{"compound": "bare W(110)", "system": "surface W atom (bonded to 10 W, and to O and Cl of the adsorbate; 0.1 Å above the adsorbate-free surface's top heavy atom) beside reacted MoOCl4 (split into Cl2Mo (on W), O (on W) and 2 × Cl (on W)), coverage 0.88 per nm²", "method": "r²SCAN+rVV10", "remark": "other products may be lower", "shortest W-W bond distance [Å]": 2.69, "longest W–W bond length [Å]": 3.16, "W–O(ads) bond length [Å]": 2.09, "W–Cl(ads) bond length [Å]": 2.61}